At the PET-OMat-S (machine-learned potential) level, HfRu2Si2 (I4/mmm) shows a formation energy of -0.71 eV/atom.
According to HSE06 hybrid DFT, V2Cu3Pd3 (C222) (remark: not the ground state; doubtful) has a formation energy of -0.30 eV/atom.
According to r2SCAN+D3(BJ)-ATM, zinc molybdate (P2_1/c, No. 14) has a formation energy of -1.91 eV/atom. Experiment gives ZnMoO4 (P-1) a formation enthalpy of -1139.7 kJ/mol.
According to DFT (PBEsol), Cd3STe2 (Cmc21) has a formation energy of -0.46 eV/atom.